Within harmonic transition-state theory on rev-vdW-DF2, the reaction Ir(cod)(Cp)* → Ir(cod)* + (Cp)* on Ir(211) precovered with 7.7 O per nm² (1.82 nm² cell, cod: 1,5-cyclooctadiene) (remark: this method missed its lab check on clean surfaces' barriers; DFT didn't follow the whole path; may be too fast, as any rise to the separated fragments isn't counted) is found to have a base-10 logarithm of the forward reaction rate constant in s⁻¹ at 200 °C of 2.3, a base-10 logarithm of the forward reaction rate constant in s⁻¹ at 300 °C of 4.1 and a base-10 logarithm of the forward reaction rate constant in s⁻¹ at 400 °C of 5.4. Al-doped wurtzite CdS (P6₃mc) with Al on 2.78% of the Cd sites (5.5×10²⁰ cm⁻³) (periodically arranged neutral impurities, cell dimensions from r2SCAN+rVV10 for the undoped crystal, no spin-orbit interaction) was studied in TASK on r²SCAN geometries (remark: not checked against measurements), where its number of free electrons per dopant atom equals 1. Int2 (Zr(OH)3-OZr(OH)3 + HF, Zr–O cleavage, ZrO2 cluster model, aq.) (1 further explicit water, etchant at 1 mol/L, a path on which the metal first binds the new group; at this point: with the bond whole and a new group other than water on the metal) was studied in B3LYP-D4/C-PCM, where its Zr-O bond distance (bond to the leaving group) equals 2.201 Å, its internuclear separation R(Zr–F) of the new bond equals 2.008 Å and its angle between the newly bound group and the leaving group at the reaction center equals 171 °. One impact of a neutral 25 eV Ar atom on α-cristobalite SiO2(101) with 4.9 Si–H per nm² (incidence normal to the surface, impact site 0.1 Å from the uppermost Si atom, passing 0.68 Å from H sitting 1.3 Å above the top and 0.10 Å from Si sitting at the top, target at 0 K, taken at the strongest force on the projectile) was studied in r²SCAN+rVV10 on r²SCAN geometries (remark: not checked against measurements; one trajectory, not a mean), where its relative potential energy (reference: substrate at rest, projectile far from the surface) equals 13.39 eV. the Cu(111) surface reaction Cp + O → cyclo[CCHCHCHCH] + OH (all species adsorbed) was studied in rev-vdW-DF2 (remark: this method missed its lab check), where its E_TS − E_IS, with the reactants adsorbed separately as the initial state equals 1.12 eV. Within r²SCAN with HSE06 band edges, a gadolinium atom occupying an aluminum lattice site (Gd_{Al}) in ordered Ga0.125Al0.875N (space group #8) (ordered-alloy cell, site 2a, N coordination number 4, mean interatomic distance to these N atoms 1.90 Å) is found to have a most positive stable charge state of 1 e and a lowest value of q among the stable charge states of 0.00 e. A Ga atom (bonded to 4 O at 1.86 to 1.89 Å) in amorphous Ga-Zn oxide (Ga:Zn = 1:2) (defect-free, quenched sample 3) was studied in r²SCAN with semicore states (remark: such values missed their lab check; a learned potential made the glass), where its ⁷¹Ga C_Q equals -4.5 MHz. HBr adsorbed on the bare a-Al2O3 surface (a = amorphous) (associative (non-dissociative) adsorption at 0.90 nm⁻²) was studied in rev-vdW-DF2//r²SCAN+rVV10 (remark: not checked against measurements; one small patch, and a learned potential made the glass; at best metastable, as a reacted form is lower in r2SCAN+rVV10), where its E_ad (negative values indicate attraction to the surface) equals -0.51 eV.